Simulation summary

Co5Ti in #65 by GGA-PBEsol (remark: without LO-TO splitting) -> highest-frequency Γ mode without LO–TO splitting 290 cm-1
(001) Ag2W3 surface in #12, 7.9 Å film by GGA-PBEsol -> electron work function 4.42 eV
Ca4K4As3P in #107 by r²SCANh -> calculated bandgap energy 2.38 eV
(010) SrSbO2Cl surface in #11, 12.5 Å film by WC (remark: doubtful: it includes the strain energy of another functional's geometry) -> surface energy 0.55 J/m²
Cs2GeSe3 in #12, neutral V(Se) (site 1 of 3), 36-atom cell by HSE06 -> mean outward NN displacement Δr around the defect -0.215 angstrom, maximum atomic displacement in the host lattice 0.484 angstrom
(010) NiY6Br10 surface in #2, 8.1 Å film by PBEsol+U -> calculated bandgap energy 0.47 eV
InAlPt3Pd3 in #12 by HSE06 -> v_t (polycrystal) 2.105 km/s, Debye temperature derived from elastic moduli 284.0 K
uranyl fluoride (UO2F2) in #166, 2D form, 4 layers by r²SCAN+rVV10+SOC -> energy of cleavage 0.22 J/m²
AlGaPdRu in #216, Sn(Ga), 1 in 8 by OFR2 (remark: doubtful: it includes the strain energy of another functional's geometry) -> substitution energy E_sub 1.26 eV
V5P3 in #193, Te(P), 1 in 12 by MACE-MPA-0 (machine-learned potential) -> substitution energy E_sub 2.99 eV
Al4GaIn3As8 in #6, neutral V(Al) (site 1 of 4), 32-atom cell by PBEsol+D3(BJ) -> maximum local spin moment 0.183 Bohr magnetons
nickel aluminate (NiAl2O4) in #141, W(Ni), 1 in 4 by GGA-PBEsol -> maximum local spin moment 1.247 Bohr magnetons
NiScMg in #157, Cu(Ni) (9-fold site), 1 in 9 by mBEEF -> density of states within about 0.4 eV of the Fermi energy 0.810 states/eV per atom
PtPd7Ru in #44 by PET-OMat-S (machine-learned potential) -> K_0 165 GPa
FePt5 in P-62m, (10-10) surface, 8.2 Å film by LDA -> density of states within about 0.2 eV of the Fermi energy 1.490 states/eV per atom, near-E_F spin polarization 3.63 %, maximum local spin moment 3.079 Bohr magnetons
PtMg2Sr in #160, Au(Pt), 1 in 8 by HSE06 -> substitution energy E_sub 0.76 eV